Calculated properties

Compound & Case & Method & Remark & EA_v [eV] \\
\hline
gaseous VCp & name: (cyclopentadienyl)vanadium & r2SCAN-D4//ωB97X-D3(BJ) & not checked against measurements & 0.18 \\